Simulation summary

compound & symmetry & case & theory & remark & result & measured \\
\hline
RbBr$_{2}$Cl & R3m & - & DFT-r2SCAN & - & magnetization M 0.00 μ_B/atom & - \\
Sn$_{2}$Li & P4/mmm & - & DFT-r2SCAN & - & formation energy per atom -0.10 eV atom⁻¹ & - \\
CdSb$_{2}$O$_{6}$ & P$\bar{3}$1m & - & DFT-r2SCAN & - & m$_{e}$* 0.27 mₑ & - \\
MgBa$_{2}$Si & P4/nmm & - & DFT-r2SCAN & - & volume per atom 37.2 A^3/atom & - \\
Pb$_{2}$Tl$_{4}$TbK & I4/mmm & - & a learned potential, quasi-harmonic to first order, on a structure that the potential relaxed and DFT didn't & - & average linear thermal expansion coefficient at room temperature (machine-learning potential) 25.8 ppm/K; Grüneisen parameter γ at room temperature (MLIP) 2.15; (∂P/∂T)_V at room temperature from a machine-learned interatomic potential 3.19 MPa/K; α$_{a}$(300 K) from a machine-learned interatomic potential 25.4 ppm/K; α$_{b}$ (300 K, MLIP) 25.4 ppm/K; MLIP-predicted c-axis CTE at room temperature 26.4 ppm/K & - \\
Cs$_{2}$TeSe$_{4}$ & C2/m & - & r2SCAN+rVV10, averaged at 300 K & - & average effective mass of holes 0.94 mₑ & - \\
CsRbLiBiO4 & Cmc21 & - & DFT-r2SCAN & - & density ρ 5.05 g/cm^3; energy relative to competing phases 50 meV/atom; atomization energy per atom 3.52 eV atom⁻¹ & - \\
CsZr(OH)5 & Cm & - & DFT-r2SCAN & - & formation energy per atom -1.81 eV atom⁻¹ & - \\
NH$_{4}$InBr$_{2}$ & Pmm2 & - & r2SCAN+rVV10 & - & calculated band-gap energy 1.40 eV & - \\
PaLaN$_{2}$Se & P2/m & - & r2SCAN+rVV10 & - & formation energy per atom -2.09 eV atom⁻¹ & - \\
HfRu2Be & Fm-3m & - & DFT-r2SCAN & - & formation energy per atom -0.36 eV atom⁻¹ & - \\
HgTl4P2 & R-3m & - & DFT-r2SCAN & - & density ρ 8.54 g/cm^3; energy relative to competing phases 172 meV/atom; atomization energy per atom 2.08 eV atom⁻¹; DOS at E$_{F}$ 0.08 per eV per atom & - \\
TiMgNa$_{2}$S$_{4}$ & Pc & - & DFT-r2SCAN & - & calculated E$_{g}$ (direct) 2.68 eV & - \\
β-VO$_{5}$P & - & - & DFT-r2SCAN & - & formation energy per atom -2.42 eV atom⁻¹ & VO5P (phase not stated): formation enthalpy -1658.5 kJ/mol (298 K) \\
Al$_{11}$W$_{2}$Nb$_{2}$ & C2/m & pair: Nb W & PET-MAD, in a cluster expansion on structures that the potential relaxed and DFT didn't & or higher & complete disordering temperature (MLIP-based cluster expansion) 4000 K & - \\
Tl$_{5}$Pd$_{3}$Na & P6/mmm & - & DFT-r2SCAN & - & formation energy per atom -0.17 eV atom⁻¹ & - \\